Computed values

- freestanding anatase (I41/amd) TiO2 (101) slab with 4 cation layers, 2×1 supercell, 2 × (NH substituted for O) per 39 Å² cell on each surface: one-shot HSE06 on r2SCAN+rVV10 orbitals and geometries (remark: this method missed its lab check; sensitive to the arrangement of H; the k-mesh can miss a band edge) IE from the bulk valence band edge (two-face mean) 7.14 eV